- TiHfCN (No. 123): PET-OMat-S (machine-learned potential) bulk modulus 243 GPa
- Ru2Ni (No. 164): MACE-MPA-0 (machine-learned potential) bulk modulus 246 GPa
- Fe4Ni3PdB8 (No. 8): MACE-MPA-0 (machine-learned potential) bulk modulus 219 GPa
- ordered Ga0.2Al0.8P0.6As0.4 (No. 44): PET-MAD-S 1.6 (machine-learned potential) bulk modulus 74 GPa
- BaSrScTaO6 (F-43m): SevenNet-l3i5 (machine-learned potential) bulk modulus 149 GPa
- NiCuAl3 (No. 156): MACE-MPA-0 (machine-learned potential) bulk modulus 130 GPa
- PtInGa (No. 216): DFT-PBE bulk modulus 95 GPa
- NbMoB4 (No. 191): SevenNet-l3i5 (machine-learned potential) bulk modulus 292 GPa